Computed values

compound & case & functional & remark & binding energy of occupied level 8 counted down from the HOMO, degenerate levels counted once [eV] \\
\hline
gaseous SnHBr3 & name: tribromohydridotin & G0W0@ωB97X-D3(BJ)//ωB97X-D3(BJ) & not checked against measurements & 24.9 \\